| Crystal | System | Theory | Remark | Result |
|---|---|---|---|---|
| O vacancy near the interface of HfO2/SiO2 on Si(001) (model 2) | 0.8 Å into the amorphous SiO2 from interface 1, the upper (001) face of Si against SiO2, total charge 0, reaction: Si-Si + H2O → Si-OH + H-Si | RPBE | one path at one site in one model; not checked against measurements | energy of the initial state with respect to the neutral site plus free H2O 0.43 eV; ETS relative to neutral site + H2O(g) 1.69 eV; final-state energy relative to the isolated neutral site and gas-phase H2O -0.91 eV |
| regular zinc–oxygen bond near the interface of amorphous SiO2 deposited on amorphous InGaZnO4 (model 2) | 0.1 Å into the amorphous SiO2 from interface 1, total charge 0, reaction: Zn-O + H2O → Zn-OH + H-O | r2SCAN+rVV10 | one path at one site in one model; the start is hardly a minimum; not checked against measurements | energy of the initial state with respect to the neutral site plus free H2O 0.19 eV |
| an O vacancy near the interface of SiO2 on Si(001) (model 2) | 0.3 Å into the amorphous SiO2 from interface 1, total charge 0, reaction: Si-Si + H2O → Si-OH + H-Si | hybrid DFT (HSE06) | one path at one site in one model; the bonds that change differ from those named; not checked against measurements | energy of the initial state with respect to the neutral site plus free H2O -0.33 eV; ETS relative to neutral site + H2O(g) -0.11 eV; final-state energy relative to the isolated neutral site and gas-phase H2O -1.99 eV |
| vacant O site near the junction of GeO2 with the (001) surface of Ge | 0.6 Å into the amorphous GeO2 from interface 1, total charge 0, reaction: Ge-Ge + H2O → Ge-OH + H-Ge | RPBE | one path at one site in one model; an end point may not be fully relaxed; may include a change elsewhere in the stack; the path dips below its start; not checked against measurements | energy of the initial state with respect to the neutral site plus free H2O 0.66 eV |
| a regular Si-Si bond near the interface of SiO2 on Si0.75Ge0.25(001) strained to Si | 1.6 Å into the Si0.75Ge0.25 from interface 1, total charge 0, reaction: among the atoms of Si-Si + H2O, a step that breaks Si-Si and O-H and forms Si-O, Si-H and Si-O | HISS | one path at one site in one model; not checked against measurements | energy of the initial state with respect to the neutral site plus free H2O -0.12 eV; final-state energy relative to the isolated neutral site and gas-phase H2O 0.19 eV |
| regular Si-O bond near the interface of nitrided SiO2 on 4H-SiC(11-20) | 0.7 Å into the amorphous SiO2 from interface 1, total charge 0, reaction: Si-O + H2O → Si-OH + H-O | hybrid DFT (HSE06) | one path at one site in one model; may include a change elsewhere in the stack; not checked against measurements | energy of the initial state with respect to the neutral site plus free H2O 0.93 eV; ETS relative to neutral site + H2O(g) 2.21 eV; final-state energy relative to the isolated neutral site and gas-phase H2O 1.93 eV |
| vacant O site near the junction of Si4O5N2 with the (001) surface of Si | 4.7 Å into the amorphous Si4O5N2 from interface 1, total charge 0, reaction: among the atoms of Si-Si + H2O, a step that breaks O-H and forms Si-H | RPBE | one path at one site in one model; may include a change elsewhere in the stack; not checked against measurements | energy of the initial state with respect to the neutral site plus free H2O 0.59 eV; final-state energy relative to the isolated neutral site and gas-phase H2O -2.19 eV |